Crystal & Symmetry & Case & Functional & Result \\
\hline
Ag2Te2O7 & Imma & (110) surface, ending in O over O and 2 O & DFT-r2SCAN & work function Φ 6.89 eV \\
TbHo3S6 & #11 & substitutional F impurity at the S site (F_S), Wyckoff site 2e at 0.81, 0.25, 0.25, growth conditions giving the lowest defect formation energy & r2SCAN with HSE06 band edges & E_f(q = +1, E_F = E_VBM) -1.20 eV; E_f(q = 0, E_F = E_VBM) 0.66 eV \\
Ga4AsP3 & P-43m & interstitial P & r2SCAN with HSE06 band edges & full width at half maximum of the emission band at 300 K for hole capture at charge -1 0.29 eV \\
BaHfN2 & #129 & (100) face, BaHfN2-terminated, with BaHfN2 beneath, from the bulk band edges & DFT-r2SCAN & VBM depth below vacuum 2.93 eV \\